Computed values

When Zn2Cu4Y (100) (space group I4/mmm) (15.9 Å thick) is calculated with r2SCAN+SOC, the DOS near EF (about ±0.2 eV) is 0.392 states/eV per atom. When Cu7Pd3 (100) (space group C2/m) (6.4 Å thick) is calculated with HISS (remark: doubtful), the DOS near EF (about ±0.2 eV) is 0.195 states/eV per atom. When half-Heusler NiZrGe (110) (space group F-43m) (4.1 Å thick) is calculated with hybrid DFT (HSE06), the E_vac − E_VBM is 4.06 eV. We ran hybrid DFT (HSE06) on SrBa2STeSe (space group Pm) and found that its computed VBM–CBM gap is 2.64 eV. We ran DFT (r2SCAN) on BiCoLa3 (100) (space group I4/mcm) (14.9 Å thick) and found that its work function Φ is 2.22 eV. When scandium at the magnesium position (Sc_Mg) in chalcopyrite MgSiAs2 (substitution level 1/16) is calculated with hybrid DFT (HSE06) (remark: doubtful), the total magnetization of the cell is 1 μ_B. When a neutral S vacancy (site 2 of 4) in Hf3NbS8 (space group P-3m1) (36-atom cell, from the pure elements) is calculated with HSE06+D3(BJ) (remark: doubtful: it includes the strain energy of another functional's geometry), the E_f is 1.94 eV. When a sheet of AlNaP2Se6 is calculated with MS0, the electron affinity is 3.57 eV. When zinc at the aluminum position (Zn_Al) in Al2Cu2S3Se (space group C2) (substitution level 1/8) is calculated with DFT (r2SCAN), the substitution energy is 1.35 eV. We ran hybrid DFT (HSE06) on ZnMg3O4 (100) (space group P4/nmm) (6.0 Å thick) and found that its surface energy γ is 2.08 J/m². When a neutral Bi vacancy in BiSb2Te4 (space group R-3m) (28-atom cell, from the pure elements) is calculated with PET-OMAD-S (machine-learned potential) (remark: doubtful: it includes the strain energy of another functional's geometry), the E_f is 0.02 eV. We ran DFT (r2SCAN) on Cu substituting for Ga in Pt4GaSi (space group P4/mmm) (1 in 4) and found that its DOS near EF (about ±0.4 eV) is 0.266 states/eV per atom. When AuYSi (11-20) (space group P6_3mc) (10.6 Å thick) is calculated with DFT (LDA), the DOS near EF (about ±0.2 eV) is 0.384 states/eV per atom. When a neutral zirconium-on-silver antisite defect (Zr_Ag) (site 2 of 2) in ZrAg2Cs2S3Se (space group P1) (simulation box of 36 atoms) is calculated with DFT (r2SCAN), the total magnetization of the cell is 1 μ_B and the maximum site-projected spin moment is 0.212 μ_B. We ran HISS on a neutral Ir vacancy in TaIrCo4 (space group F-43m) (24-atom cell) (remark: doubtful: the run may have ended in a false, metastable or unconverged electronic or spin state) and found that its DOS near EF (about ±0.4 eV) is 0.334 states/eV per atom, its DOS spin polarization near EF is -14.63 % and its total magnetization of the cell is 29.28 μ_B. We ran DFT (LDA) on Ge substituting for Si (5-fold site) in Mg5Si3 (space group Fmmm) (1 in 12) and found that its substitution energy is -0.24 eV. We ran DFT (PBEsol) on Cd4Y2Mg (space group C2/m) and found that its speed of sound (shear waves, polycrystal) is 1.877 km s⁻¹ and its Debye temperature from elastic wave velocities is 219.2 K. We ran vdW-DF on Zn11MgY (space group P1) (near pair) and found that its DOS near EF (about ±0.4 eV) is 0.243 states/eV per atom. When a neutral tin vacancy defect (v_Sn) (site 2 of 6) in Sn3Ge2 (space group Cm) (30-atom supercell, Ge-rich conditions) is calculated with DFT (r2SCAN), the E_f is 2.15 eV. We ran LAK on nickel at the lithium position (Ni_Li) in NbLiO2 (space group P6_3/mmc) (substitution level 1/8) (remark: doubtful: it includes the strain energy of another functional's geometry) and found that its substitution energy is 4.32 eV. When Co2RhFe3 (space group P4/mmm) is calculated with DFT (PBEsol), the lowest q = 0 optical phonon frequency ν_opt (minus sign if imaginary) is 128.0 1/cm. When Zn3Pd (100) (space group I4/mmm) (5.7 Å thick) is calculated with hybrid DFT (HSE06), the computed VBM–CBM gap is 0.00 eV. We ran hybrid DFT (HSE06) on a (10-10) film of CuMg5 (~9 Å slab cut parallel to {11-20} of the hexagonal parent structure, with Ag occupying the outermost Mg sites) (remark: doubtful) and found that its work function Φ is 4.13 eV. We ran PET-OMat-S (machine-learned potential) on phosphorus at the arsenic position (P_As) in AlNa3As2 (space group Ibam) (substitution level 1/16) and found that its substitution energy is -0.02 eV.